Calculated properties

## tetragonal CoNi2Pt12 in I4/m
SevenNet-0 (machine-learned potential) results
formation energy from the elements: 0.0 eV/atom

## FeNiSb in P-62m
MS-PBEl results
remark: not the ground state
magnetic moment: 0.8 μ_B/atom
expt.: FeNiSb (C1_b half-Heusler, F-43m): saturation moment per atom 0.787 μB

## rhombohedral Al3As6Ga4N in R3m
SevenNet-l3i5+D3(BJ) (machine-learned potential) results
lowest optical-branch frequency at the BZ center (negative for an imaginary mode): -133.8 cm^-1

## orthorhombic IrPt2Ru3Sn3Ti3 in Imm2, uniaxial [100] strain of +0.75%
DFT-r2SCAN results
volume per atom: 16 A^3/atom